DFT results

Formula & System & Functional & Ge-O separation at the saddle point (bond formed in the reaction) [Å] & Ge-H separation at the saddle point (bond formed in the reaction) [Å] & O-H separation at the saddle point (bond broken in the reaction) [Å] & Ge-Ge distance at the transition state, a bond that the reaction breaks [Å] & Lower bound for the TS imaginary mode (magnitude) [cm⁻¹] \\
\hline
Ge(111), with one H on each top Ge atom & etch step (*Ge)3GeCl + H2O(g) → (*Ge)2GeCl(OH) + *GeH (H2O breaking the Ge-Ge back bond), 1.25 nm² cell & r2SCAN+rVV10 & 1.90 & 1.70 & 1.27 & 3.32 & 871 \\